Task: estimate the r2SCAN ΔSCF on r2SCAN+rVV10 geometries result for a W atom (in Cl4W; bonded to 4 Cl, and to 5 Ti of the surface) of the adsorbed product of the step WCl5 → WCl4* + Cl* on pristine Ti(0001) (surface coverage 0.84 nm⁻²) (remark: not checked against measurements; the product may have lower forms; less sure for a transition metal in a compound).
Answer: XPS chemical shift of W 4f7/2 vs. W bonded to 6 F in WF6(g) (adsorbate-free surface work function added) -10.12 eV, tungsten 4f7/2 chemical shift (initial-state part, relative to tungsten bonded to 6 F in WF6 vapour, after adding the work function of the surface without adsorbates) -5.80 eV and final-state (FS) term of the W 4f7/2 CLS (ref. W bound to 6 F in WF6 gas, adsorbate-free surface WF added) -4.32 eV

Task: estimate the RPBE ΔSCF on r2SCAN+rVV10 geometries result for a W atom (in ClO2W; bonded to 2 O and Cl, and to Cu of the surface) of reacted WO2Cl2 (split into ClO2W (on Cu) and Cl (on Cu)) on pristine Cu(111) (surface coverage 1.14 nm⁻²) (remark: not checked against measurements; other products may be lower; less sure for a transition metal in a compound).
Answer: work-function-corrected W 4f7/2 BE shift (adsorbate-free surface Φ added) relative to W coordinated by 2 O and 2 Cl in gas-phase WO2Cl2 -4.43 eV